compound	symmetry	case	theory	remark	result
TiPtTe4	P-3m1, no. 164	Al substitutional on Pt (Al_{Pt}), 1 in every 4 substituted	rev-vdW-DF2	doubtful: it includes the strain energy of another functional's geometry	substitutional energy -0.2 eV
ZnCuO2	P4/mmm	-	GGA-PBEsol	-	polycrystalline shear wave velocity 2.829 km s⁻¹; elastic-constant Debye temperature T_D 449.2 K
Ta4CoSi	I422	(100) surface, 6.1 Å film	GGA-PBEsol	-	specific surface energy 3.4 J m-2
Rb2KOCl	Cmcm, no. 63	(110) facet, film 11.8 angstroms in thickness	HSE	-	average nearest-neighbour interatomic distance 2.741 Å; film thickness t from the outermost nuclear positions 10.28 Å; minimum nearest-neighbour distance 2.525 Å
BaGaSbF	P4/nmm, no. 129	(100) facet, film 9.6 angstroms in thickness	r²SCAN	-	specific surface energy 0.4 J m-2
ordered Ta0.5Nb2.5Ir	P-4m2, no. 115	Zr substitutional on Nb (Zr_{Nb}) (site 2 of 2), 1 in every 20 substituted	r²SCAN	-	substitutional energy 0.0 eV
ZrAgZn2	Fm-3m, no. 225	-	r²SCAN	-	cell parameter a 6.426 Å; mass per unit volume 8.255 g/cc; average nearest-neighbour interatomic distance 2.783 Å; minimum nearest-neighbour distance 2.783 Å
BaGa2Si2	Cmcm, no. 63	-	MACE-MPA-0 (machine-learned potential)	-	lowest zone-center optical phonon frequency (negative if imaginary) 61.97 cm-1
LiAgAl2Sn2Se8	Imm2, no. 44	-	SevenNet-0 (machine-learned potential)	-	B_0 50 GPa
HfZrTiNi4As3P	Pm	-	SevenNet-0 (machine-learned potential)	-	polycrystalline shear wave velocity 2.257 km s⁻¹; elastic-constant Debye temperature T_D 304.0 K
Mg2Cd3ZnTe6	P-4m2, no. 115	neutral Cd-on-Mg antisite defect (Cd_{Mg}), 24 atoms per supercell	r²SCAN	-	average displacement of first-nearest-neighbor atoms away from the defect site 0.039 Å; maximum atomic displacement in the host lattice 0.040 Å
NaScIn2Cl6	R3	Te substituting for Cl (next to 1 Na and 1 Sc), 1 in 18	GGA-PBEsol	-	substitutional energy 2.5 eV
K5HBr4	I4/mmm, no. 139	(110) facet, film 13.0 angstroms in thickness	BEEF-vdW	doubtful: it includes the strain energy of another functional's geometry	specific surface energy 0.1 J m-2
AuIn4Sb	R-3m, no. 166	(11-20) facet, film 6.9 angstroms in thickness	r²SCAN	-	specific surface energy 0.5 J m-2
Ca6AuAg	I4/mmm, no. 139	(100) facet, film 10.4 angstroms in thickness	HSE	doubtful: it includes the strain energy of another functional's geometry	specific surface energy 0.5 J m-2
ThOPo	P4/nmm, no. 129	-	HISS	-	effective mass of electrons 0.36 m_0
Ti2WC2	R3m, no. 160	Hf substitutional on Ti (Hf_{Ti}) (3-fold site), 1 in every 14 substituted	PET-OMat-S (machine-learned potential)	-	substitutional energy 0.2 eV
InAl5N5As	P3m1	Sn substituting for In, 1 in 4	r²SCAN	-	substitutional energy 0.6 eV
U2CrN3	Immm, no. 71	-	r²SCAN+SOC	doubtful	near-Fermi-level density of states (DOS, window half-width ≈ 0.4 eV) 0.828 states/eV per atom; maximum atom-resolved spin moment 1.628 μ_B; maximum absolute m_orb over all atomic sites 0.964 μ_B
Au6Ag2Zn3	C2/m, no. 12	(001) facet, film 10.3 angstroms in thickness	r²SCAN+D4+SOC	-	near-Fermi-level density of states (DOS, window half-width ≈ 0.2 eV) 0.273 states/eV per atom
Heusler MnFe2Si	-	Pb substitutional on Mn (Pb_{Mn}), 1 in every 8 substituted	PBEsol+DMFT	-	largest lasting magnetic moment of any d shell in the paramagnetic regime 2.830 μ_B; maximum equal-time d-shell moment 3.137 μ_B
Ni2In3	P-3m1	-	HISS	-	near-Fermi-level density of states (DOS, window half-width ≈ 0.4 eV) 0.239 states/eV per atom
Ga2Al5P4As3	P1	neutral Al vacancy (site 5 of 5), 28-atom cell, from the pure elements	r²SCAN	doubtful	E_form 5.3 eV
chalcopyrite-type CuPN2	-	In substitutional on Cu (In_{Cu}), dopant: In, 25%	PBE0	-	theoretical gap between the highest occupied and lowest unoccupied levels 1.651 eV